Task: estimate the r2SCAN+rVV10 result for Pd<sub>4</sub>PtBi<sub>3</sub>Sb (P6<sub>3</sub>/mmc).
Answer: shear elastic modulus 22 GPa and Young's modulus E 63 GPa

Q: What does r2SCAN give for AgAuSe (C2/m)?
A: The enthalpy of formation is -0.1 eV/atom.

Task: estimate the r2SCAN+rVV10 result for a Pt<sub>8</sub>Cu<sub>7</sub>In<sub>3</sub>(100) slab (Cmmm).
Answer: electron work function 4.8 eV

Q: What does r2SCAN+rVV10 give for V<sub>5</sub>Te<sub>6</sub> (C2/m)?
A: The enthalpy of formation is -0.6 eV/atom.

Task: estimate the r2SCAN result for Ni3Ga2Al (P1).
Answer: cell volume per atom 12 A^3/atom

Q: What does r2SCAN give for the H<sub>i</sub> defect in η′-Cu<sub>6</sub>Sn<sub>5</sub>?
A: The binding energy of a single interstitial H atom is -0.80 eV, the partial atomic volume of a single added H atom is 6.7 Å3 and the change in total magnetic moment of the cell on adding one H atom is 0.00 Bohr magnetons.

Q: What does r2SCAN give for CsLaIr4Si4 (P4/nmm)?
A: The crystallographic density D<sub>x</sub> is 9.08 g/cm³, the decomposition energy ΔE<sub>d</sub> (compound minus competing phases) is 40 meV atom⁻¹, the atomisation energy per atom is 5.99 eV/atom and the total density of states (TDOS) at E<sub>F</sub> is 0.38 per eV per atom.

Task: estimate the r2SCAN result for W<sub>31</sub>N<sub>48</sub> (C2).
Answer: enthalpy of formation -0.5 eV/atom

Q: What does r2SCAN with the RPA's correction give for L12 Pt<sub>3</sub>Ag?
A: The mean formation energy of a set of vacancies (RPA-corrected) is 1.25 eV.

Q: What does r2SCAN+rVV10 give for ScMgB<sub>3</sub> (R-3m)?
A: The mean surface energy of the equilibrium morphology is 1.69 J m-2, the Wulff area fraction of the main facet family is 47 %, the particle flatness (Wulff model) is 2.41, the elongation of the equilibrium crystal shape is 1, the Wulff crystal sphericity is 0.83 and the 5 nm particle formation energy is -0.435 eV/atom.

Q: What does HSE06 give for La<sub>3</sub>Y<sub>5</sub>O<sub>12</sub> (Pm)?
A: The magnetic moment is 0.0 Bohr magnetons per atom.

Q: What does HSE06 give for ordered Rb<sub>0.5</sub>Na<sub>0.5</sub>CaI<sub>3</sub> (R-3)?
A: The calculated direct band gap is 5.13 eV.